compound; space group; case; experiment; functional; remark; electron affinity [eV]
2H-carborundum; -; (11-20) facet, 6.2 Å thick hydrogen-passivated film; -; BLYP+D3; -; 1.45
aluminium tantalate; I4_1md; (1 1 0) facet, 6.9-Å-thick slab; -; DFT (PBE); -; 4.54
hafnium zirconate; P2_1/m; (0 1 0) facet, 7.1-Å-thick slab; -; DFT (PBE); -; 2.23
Ga2TeSe; R3m; 2D form, 4-layer; -; vdW-DF2; doubtful; 3.86
Al2PAs; R3m; (11-20) facet, 6.0-Å-thick slab; -; SCAN; -; 5.12
LaSH; P4/nmm; (1 0 0) facet, 4.1-Å-thick slab; -; r2SCAN+SOC; -; 2.71
PbSnTe2; R-3m; (11-20) surface, 4.5 Å film; -; DFT (PBE); -; 3.63
lead(II) selenide; -; (001)-oriented film, roughly 9 angstroms thick; -; DFT (LDA); -; 4.04
zinc-blende SiGe; F-43m; (110) surface, 9.9 Å film, hydrogen-capped; -; DFT (r2SCAN); -; 3.32
chalcopyrite silver indium diselenide; -; (1 1 0) facet, 4.3-Å-thick slab; -; DFT (r2SCAN); -; 3.89
MoTe2; -; sheet; -; DFT (PBE); -; 3.79
MgZn3O4 (magnesium zinc oxide); P3m1; (11-20) facet, 4.8-Å-thick slab; -; DFT (LDA); -; 4.20
hexagonal cadmium(II) selenide; -; (11-20) facet, 8.6-Å-thick slab; CdSe (hexagonal, P63mc): electron affinity = 4.95 eV; BLYP+D3(BJ); -; 4.08
NaAuSe (sodium gold selenide); P6_3/mmc; (11-20) facet, 6.6-Å-thick slab; -; DFT (PBEsol); -; 3.90
In2SeS; R3m; 2D form, 3-layer; -; r2SCAN+D3(BJ); doubtful; 4.65
Pb2TeS; R-3m; (11-20) surface, 10.9 Å film; -; hybrid DFT (HSE06); -; 4.11
ZrSiC2; P6_3mc; (10-10) facet, 5.7-Å-thick slab; -; DFT (LDA); -; 3.22
BiSb3Se4Te2; -; 2D form; -; rev-vdW-DF2; -; 4.86
SrCaO2 (strontium calcium oxide); P-6m2; (11-20) facet, 8.5-Å-thick slab; -; r2SCAN+rVV10; -; 1.21
TiPtSe2Te2; Cm; 2D form, 3-layer; -; DFT (r2SCAN); doubtful; 4.77
romarchite (stannous oxide); -; 2D form, 2-layer; SnO (P4/nmm): electron affinity = 3.8 eV (printed film about 4 nm thick, UPS); DFT (LDA); -; 3.72
zinc-blende TiC; F-43m; (110) surface, 8.3 Å film; -; DFT (PBEsol); -; 3.40
InGa2Sb3 (indium gallium antimonide); I-4m2; (1 0 0) facet, 8.8-Å-thick slab; -; PBEsol+D3(BJ); -; 4.04
magnesium metasilicate; C2/m; (0 0 1) facet, 5.5-Å-thick slab; -; DFT (PBEsol); -; 3.59
GaAlO3; R-3; (0001) surface, 13.3 Å film; -; HSE06@PBE; -; 2.37
β-tin(IV) nitride; -; (0001) facet, 8.6-Å-thick slab; -; DFT (r2SCAN); -; 5.60
β-NaFeO2-type zinc germanium dinitride; -; (1 0 0) facet, 8.2-Å-thick slab; -; DFT (PBE); -; 4.35
sapphire (aluminium oxide); -; (10-11) facet, 7.9-Å-thick slab; Al2O3 (phase not stated): electron affinity = 1.92 eV; DFT (PBE); -; 3.62
boron nitride; Fmm2; 2D form, 1L; BN (cubic, F-43m): electron affinity = -0.3 eV; r2SCAN+rVV10; -; 0.87
B2NP; P3m1; (11-20) surface, 7.2 Å film; -; DFT (PBE); -; 3.91
cinnabar mercuric telluride; -; (10-10) facet, 5.5-Å-thick slab; HgTe (F-43m): electron affinity = 5.5 eV; DFT (r2SCAN); -; 4.11
scandium orthoaluminate; R3c; (11-20) facet, 10.1-Å-thick slab; -; SCAN; -; 2.55